DFT results

At the DFT-PBEsol level, CoW₅Ta₆ (Immm) shows a calculated electronic band gap of 0.00 eV.
According to HSEsol, a (100) film of In2Te (about 9 Å thick, with Au for the outermost In) has a calculated electronic band gap of 0.00 eV.
According to r2SCAN+D3(BJ), a (010) slab of VNbHf₂N₄ (Cm) (6.2 Å thick) has a near-Fermi-level density of states (DOS, window half-width ≈ 0.2 eV) of 0.379 states/eV per atom.
According to DFT-HSE06, MgZn3Mo4O16 (C2) has a formation energy from the elements of -1.96 eV/atom.